Calculations on rhombohedral NaLi2O3 [R32] with AM05 yield a hole conductivity effective mass (directional harmonic mean) of 2.281 m_e.
Calculations on monoclinic Al2Si2AsP [Cm] with DFT (PBEsol) yield a hole conductivity effective mass (directional harmonic mean) of 0.263 m_e, a VRH shear modulus G of 47.21 GPa, a polycrystalline Young's modulus (Hill) of 118.9 GPa, a highest Γ-point phonon frequency of the simulation cell of 479.6 1/cm, a mixing enthalpy with respect to P3m1 AlSiP and P3m1 AlSiAs of 1.148 meV/atom and a ν (Hill average) of 0.259.
With DFT (PBEsol), we obtain for tetragonal Pb4MgS3Se2 [I4mm] a hole conductivity effective mass (directional harmonic mean) of 0.237 m_e.
Calculations on orthorhombic ordered AlP0.2As0.8 [Imm2] with DFT (r2SCAN) yield a hole conductivity effective mass (directional harmonic mean) of 0.289 m_e.
With DFT (LDA), we obtain for BaCaCdAs2 [Cmc21] a hole conductivity effective mass (directional harmonic mean) of 0.191 m_e.
Calculations on monoclinic Mg2ZnCd2S2Te3 [Cm] with DFT (r2SCAN) yield a hole conductivity effective mass (directional harmonic mean) of 0.531 m_e, a highest Γ-point phonon frequency of the simulation cell of 340.1 1/cm and a mixing enthalpy with respect to Imm2 Mg2Cd3S2Te3 and Imm2 Mg2Zn3S2Te3 of 7.335 meV/atom.
With DFT (PBEsol), we obtain for monoclinic Rb2CaThO4 [P2/m] a hole conductivity effective mass (directional harmonic mean) of 1.345 m_e, a VRH shear modulus G of 39.24 GPa, a polycrystalline Young's modulus (Hill) of 99.59 GPa, a ν (Hill average) of 0.269 and a v_L (polycrystal) of 4.616 km s⁻¹.
With DFT (r2SCAN), we obtain for triclinic InFeBr6 [P-1] a hole conductivity effective mass (directional harmonic mean) of 0.781 m_e and a highest Γ-point phonon frequency of the simulation cell of 198.6 1/cm.
Calculations on Ba6ZrSe8 [Fm-3m] with DFT (r2SCAN) yield a hole conductivity effective mass (directional harmonic mean) of 0.719 m_e and a highest Γ-point phonon frequency of the simulation cell of 167.8 1/cm.
Calculations on trigonal PbCdSe2 [P3m1] with mTASK yield a hole conductivity effective mass (directional harmonic mean) of 0.961 m_e.
Calculations on rhombohedral ordered In0.625Al0.375P [R3m] with DFT (PBEsol) yield a hole conductivity effective mass (directional harmonic mean) of 0.255 m_e, a VRH shear modulus G of 36.20 GPa, a polycrystalline Young's modulus (Hill) of 93.26 GPa, an elastic modulus C11 of 128.3 GPa and an elastic modulus C12 of 49.02 GPa.
With DFT (PBEsol), we obtain for rhombohedral Li2AgBiI6 [R3] a hole conductivity effective mass (directional harmonic mean) of 1.571 m_e, a VRH shear modulus G of 7.52 GPa, a polycrystalline Young's modulus (Hill) of 19.62 GPa, an elastic modulus C11 of 31.71 GPa and an elastic modulus C12 of 14.31 GPa.
Calculations on LuSbCl6 [C2] with rVV10 yield a hole conductivity effective mass (directional harmonic mean) of 2.108 m_e, a VRH shear modulus G of 6.45 GPa, a polycrystalline Young's modulus (Hill) of 16.82 GPa and a ν (Hill average) of 0.303.
With mBEEF, we obtain for trigonal ScInAl2O6 [P-3m1] a hole conductivity effective mass (directional harmonic mean) of 1.651 m_e.
With DFT (r2SCAN), we obtain for CuAu-type CuInS2 a hole conductivity effective mass (directional harmonic mean) of 0.235 m_e. In the lab, CuInS2 (roquesite, I-42d) shows a hole mass of 1.3 m_e (Hall effect).
With r2SCAN+D4, we obtain for triclinic Zn3CdIn2P2N8 [P1] a hole conductivity effective mass (directional harmonic mean) of 1.019 m_e.
Calculations on orthorhombic Ag2HgGeSe2Te2 [Fmm2] with hybrid DFT (HSE06) (remark: doubtful) yield a hole conductivity effective mass (directional harmonic mean) of 0.161 m_e.
With DFT (r2SCAN), we obtain for SrMgC2O6 [R-3] (remark: doubtful) a hole conductivity effective mass (directional harmonic mean) of 3.884 m_e.
With HSEsol, we obtain for monoclinic ScInZn2Rh2O8 [C2/m] a hole conductivity effective mass (directional harmonic mean) of 1.650 m_e, a VRH shear modulus G of 66.26 GPa, a polycrystalline Young's modulus (Hill) of 178.1 GPa, a highest Γ-point phonon frequency of the simulation cell of 667.5 1/cm, a mixing enthalpy with respect to Imma ScZnRhO4 and Imma InZnRhO4 of 3.645 meV/atom and a ν (Hill average) of 0.344.
Calculations on monoclinic Ga2AlPAs2 [Cm] with DFT (LDA) yield a hole conductivity effective mass (directional harmonic mean) of 0.194 m_e.
With DFT (r2SCAN), we obtain for hexagonal FrLuS2 [P63/mmc] a hole conductivity effective mass (directional harmonic mean) of 0.685 m_e.
Calculations on orthorhombic Li3ClI2 [Imm2] with DFT (r2SCAN) yield a hole conductivity effective mass (directional harmonic mean) of 1.116 m_e.
Calculations on trigonal LiScTe2 [P-3m1] with WC yield a hole conductivity effective mass (directional harmonic mean) of 0.265 m_e.
Calculations on triclinic InGaAs2O8 [P-1] with DFT (r2SCAN) yield a hole conductivity effective mass (directional harmonic mean) of 1.497 m_e.
With DFT (LDA), we obtain for rhombohedral Sc4In3N7 [R3m] a hole conductivity effective mass (directional harmonic mean) of 0.417 m_e.
Calculations on hexagonal CsSnCO3F [P-6m2] with DFT (r2SCAN) yield a hole conductivity effective mass (directional harmonic mean) of 0.602 m_e.
With DFT (r2SCAN), we obtain for rhombohedral NaAcSeTe [R3m] a hole conductivity effective mass (directional harmonic mean) of 0.760 m_e.
With r2SCAN+rVV10, we obtain for tetragonal Y2AlGaO4S2 [I4mm] a hole conductivity effective mass (directional harmonic mean) of 0.798 m_e and a mixing enthalpy with respect to P4mm YAlO2S and P4mm YGaO2S of 1.346 meV/atom.
Calculations on tetragonal RaAuSF [P4/nmm] with SCAN yield a hole conductivity effective mass (directional harmonic mean) of 0.654 m_e.
With optB86b-vdW, we obtain for monoclinic Cu2CdSiSTe2Se [Cm] (remark: doubtful) a hole conductivity effective mass (directional harmonic mean) of 0.490 m_e.
With DFT (r2SCAN), we obtain for monoclinic Sc2AlIn3Se6 [Cm] (remark: doubtful: the cells may differ in a second way, such as a distortion that only some of them made, so their differences needn't come from the stated change) a hole conductivity effective mass (directional harmonic mean) of 0.463 m_e, a VRH shear modulus G of 12.81 GPa, a polycrystalline Young's modulus (Hill) of 31.62 GPa, a highest Γ-point phonon frequency of the simulation cell of 311.3 1/cm and a mixing enthalpy with respect to R3m ScInSe2 and R3m AlInSe2 of 12.01 meV/atom.
With WC, we obtain for Ba4SSe3 [Pmmm] a hole conductivity effective mass (directional harmonic mean) of 0.452 m_e.